hexagonal Al2MgO6Si [P-6m2, hexagonal] by PBE (remark: doubtful) => hole effective mass (harmonic mean over directions) 2.240 mₑ
trigonal ordered AlAs0.5Sb0.5 [P3m1, trigonal] by r2SCAN+D4 => hole effective mass (harmonic mean over directions) 0.266 mₑ
monoclinic Al2Ga2O8Si [Cm, monoclinic], under biaxial strain of +0.75% in the (001) plane by PBEsol => hole effective mass (harmonic mean over directions) 3.481 mₑ, energy difference ΔE with respect to the unstrained lattice 1.079 meV atom⁻¹, mean in-plane normal stress in the tension-positive convention 2.657 GPa
monoclinic ordered GeS0.5Se0.5 [P2_1/m, monoclinic], +4.5% shear deformation between [100] and [010] by LDA => hole effective mass (harmonic mean over directions) 0.436 mₑ, energy difference ΔE with respect to the unstrained lattice 6.923 meV atom⁻¹, τ 2.410 GPa
hexagonal MoS2Se2W [P-6m2, hexagonal] by LDA => hole effective mass (harmonic mean over directions) 0.759 mₑ
orthorhombic GeO2Pb [Cmc2_1, orthorhombic], in the unit cell of SnGeO2 by LDA (remark: doubtful) => hole effective mass (harmonic mean over directions) 1.398 mₑ
tetragonal InMn2NaTe4 [I-42m, tetragonal], +3% [110] uniaxial strain by r2SCAN (remark: doubtful) => hole effective mass (harmonic mean over directions) 1.732 mₑ
GaB2N2P [P3m1] by r2SCAN => hole effective mass (harmonic mean over directions) 0.363 mₑ, Voigt–Reuss–Hill shear modulus 115.5 GPa, E_VRH 293.4 GPa, single-crystal elastic constant C11 333.4 GPa, single-crystal elastic constant C12 194.1 GPa
orthorhombic BST50 (BaSrTi2O6) [Amm2, orthorhombic] by TPSS (remark: doubtful) => hole effective mass (harmonic mean over directions) 1.179 mₑ
cubic O6PbSr2Zr [Fm-3m, cubic] by PBE => hole effective mass (harmonic mean over directions) 1.268 mₑ
rhombohedral S4Se3Zn7 [R3m, rhombohedral] by r2SCAN => hole effective mass (harmonic mean over directions) 0.422 mₑ
AlB3N4 [Pmm2] by GLLB-SC (remark: doubtful) => hole effective mass (harmonic mean over directions) 1.154 mₑ
rhombohedral Bi2GeTe4 [R-3m, rhombohedral], under biaxial strain of -1% in the (0001) plane by rev-vdW-DF2 => hole effective mass (harmonic mean over directions) 0.095 mₑ
rhombohedral ordered Ga0.5Al0.5P [R3m, rhombohedral], under biaxial strain of +3% in the (11-20) plane, other dimensions fixed by PBE => hole effective mass (harmonic mean over directions) 0.256 mₑ, energy difference ΔE with respect to the unstrained lattice 21.15 meV atom⁻¹, mean in-plane normal stress in the tension-positive convention 5.173 GPa
orthorhombic InN5Y4 [Immm, orthorhombic], in the unit cell of Sc4InN5 by PBEsol (remark: doubtful: the gap is so narrow that the bands may be inverted) => hole effective mass (harmonic mean over directions) 0.471 mₑ
rhombohedral GaInO3 [R-3, rhombohedral], +3.38% shear deformation between [1-100] and [11-20] by PBE (remark: doubtful) => hole effective mass (harmonic mean over directions) 1.535 mₑ